DFT results

formula & system & method & remark & result \\
\hline
ZB Al$_{0.67}$Sc$_{0.33}$N:Zn,O (4.17% of cations replaced by Zn, 4.17% of anions by O) & relaxed lattice parameters and positions (zero stress), one Al$_{30}$Sc$_{16}$Zn$_{2}$N$_{46}$O$_{2}$ SQS, no configurational averaging & r²SCAN+rVV10 & - & average effective coordination number of Al 4.0; average bond length of Al 1.908 angstrom; average effective coordination number of Sc 4.0; average bond length of Sc 2.068 angstrom; average effective coordination number of Zn 3.7; average bond length of Zn 2.024 angstrom \\
antipolar orthorhombic (Pbca) Hf$_{0.5}$Zr$_{0.5}$O$_{2}$ doped with 12.5 cat.% Al, charge-compensated by oxygen vacancies on 3.12% of the O sites & ε$_{xx}$ = ε$_{yy}$ = +2% referred to the polar phase's (001) plane, this phase's own lowest-energy orientation, one SQS realization, Hf$_{14}$Zr$_{14}$Al$_{4}$O$_{62}$ & r²SCAN+rVV10 & - & average effective coordination number of Al 5.1; average bond length of Al 1.936 angstrom; average effective coordination number of Hf 6.4; average bond length of Hf 2.127 angstrom; average effective coordination number of Zr 6.6; average bond length of Zr 2.152 angstrom \\
NaCl-type AlN with 4.17% Ga and 4.17% Lu substitution on the cation sublattice & relaxed lattice parameters and positions (zero stress), one Al$_{44}$Ga$_{2}$Lu$_{2}$N$_{48}$ SQS, no configurational averaging & r²SCAN+rVV10 & - & average effective coordination number of Al 5.9; average bond length of Al 2.030 angstrom; average effective coordination number of Lu 6.0; average bond length of Lu 2.180 angstrom; average effective coordination number of Ga 6.0; average bond length of Ga 2.077 angstrom \\
layered hexagonal phase of AlN containing calcium at 8.33% and hafnium at 8.33% of the cation sites, constrained to stay flat & in-plane lattice fixed to that of wurtzite (0001) at -2% biaxial strain, one Al$_{40}$Ca$_{4}$Hf$_{4}$N$_{48}$ special quasirandom structure & r²SCAN+rVV10 & - & average effective coordination number of Al 3.2; average bond length of Al 1.795 angstrom; average effective coordination number of Ca 4.2; average bond length of Ca 2.145 angstrom; average effective coordination number of Hf 4.1; average bond length of Hf 2.010 angstrom \\
tetragonal P42/nmc HfO$_{2}$ with Al and P substituting 3.12% and 3.12% of the cations, respectively & relaxed lattice parameters and positions (zero stress), one Hf$_{30}$AlPO$_{64}$ SQS, no configurational averaging & r²SCAN+rVV10 & the tetragonal cell is distorted, and is tetragonal only on average & average effective coordination number of Al 4.8; average bond length of Al 1.887 angstrom; average effective coordination number of Hf 6.5; average bond length of Hf 2.124 angstrom; average effective coordination number of P 4.0; average bond length of P 1.560 angstrom \\
antipolar orthorhombic (Pbca) HfO2 with Al on 12.5% of the cation sites and compensating vacancies on 3.12% of the O sites & clamped to the polar phase's (111) plane at +2% biaxial strain, in its own lowest orientation, one quasi-random Hf28Al4O62 cell & r²SCAN+rVV10 & - & average effective coordination number of Al 5.0; average bond length of Al 1.905 angstrom; average effective coordination number of Hf 6.5; average bond length of Hf 2.132 angstrom; average effective coordination number of O 3.2; average bond length of O 2.097 angstrom \\
16-formula-unit rock-salt MgO supercell with 2 Al_Mg and 1 V_Mg & most stable ordering identified (I4/mmm), optimized at zero stress & r²SCAN+rVV10 & not checked against measurements & effective CN of Al atoms 5.5; largest aluminum shift from the ideal position 0.00 angstrom; largest oxygen shift from the ideal position 0.24 angstrom \\